At the r²SCAN+rVV10 level, GeBi2Te4 (R-3m) shows a reciprocal of the direction-averaged inverse hole effective mass of 0.152 m_0.

At the LAK level, C2SiTi (#160) shows a reciprocal of the direction-averaged inverse hole effective mass of 1.429 m_0.

At the DFT-PBE level, AsB2GaN2 (#8) (remark: doubtful: the gap is so narrow that the bands may be inverted) shows a reciprocal of the direction-averaged inverse hole effective mass of 0.320 m_0.

According to DFT-PBEsol, Al3N6Sc2Y (#10) has a reciprocal of the direction-averaged inverse hole effective mass of 0.301 m_0.